formula & space group & system & functional & remark & result \\
\hline
HoPO4 & - & (110) film, about 10 Å thick, with Se for the outermost O & PBEsol & - & degree of spin polarisation around E$_{F}$ -73.01 %; largest atomic spin magnetic moment 3.638 μ_B \\
Mg$_{7}$TiH$_{16}$ & Fm-3m & - & rMS-RPBEl & doubtful & degree of spin polarisation around E$_{F}$ -18.88 % \\
Rh$_{2}$CoAl (110) & Fm-3m & 8.3 Å film & rMS-RPBEl & doubtful & degree of spin polarisation around E$_{F}$ -32.90 % \\
Cu2Ti3CrS8 & R-3m & N substituting for S (next to 1 Cu and 3 Ti), 1 in 16 & r²SCAN+rVV10 & not the ground state; doubtful & degree of spin polarisation around E$_{F}$ -22.55 %; total spin moment m$_{s}$ of the cell 5.15 μ_B \\
InFeF3 & Pm-3m & Hg substituting for In, 1 in 8 & r²SCAN+rVV10 & - & degree of spin polarisation around E$_{F}$ -100 %; total spin moment m$_{s}$ of the cell 33 μ_B; largest atomic spin magnetic moment 3.704 μ_B \\
La$_{3}$Cu$_{2}$BiO$_{8}$ & P4mm & Cu-site Fe (Fe$_{\mathrm{Cu}}$) (site 1 of 2), 1 in 4 & r²SCAN & doubtful & degree of spin polarisation around E$_{F}$ 11.63 %; total spin moment m$_{s}$ of the cell 3.046 μ_B \\
L10 NiPt & - & Pt-site Cd (Cd$_{\mathrm{Pt}}$), 12.5% Cd & PBEsol & doubtful & degree of spin polarisation around E$_{F}$ -33.16 %; total spin moment m$_{s}$ of the cell 6.689 μ_B; largest atomic spin magnetic moment 0.591 μ_B \\
Ni$_{13}$Au$_{3}$ & Amm2 & Au-site Pt (Pt$_{\mathrm{Au}}$) (next to 2 Au and 10 Ni), 1 in 6 & PBEsol & doubtful: the average over energy may be far from the value at the Fermi level itself, and can even change the other way & degree of spin polarisation around E$_{F}$ -62.88 % \\